Crystal & Case & Functional & Remark & Stable charge across the gap of Si [e] \\
\hline
an N dangling bond (backed by two Si) with added F near the interface of Si3N4 on Si(001) & 0.4 Å into the amorphous Si3N4 from interface 1 & HISS & one site in one model; shallow levels aren't counted; a lower structure may be missing; its depth differs with its charge & 0.00 \\
B_Si in the vicinity of the SiO$_{2}$/Si(001) interface & 7.8 Å deep in Si, measured from interface 1 & TASK & one site in one model; shallow levels aren't counted & -1 \\
regular Hf atom (as a self-trapping site) near the interface of La-doped HfO2/SiO2 on Si(001) & in a-HfO$_{2}$, 0.7 Å from interface 2, the first SiO$_{2}$–HfO$_{2}$ interface, 5-fold O-coordinated site & HISS & one site in one model; shallow levels aren't counted & 0.00 \\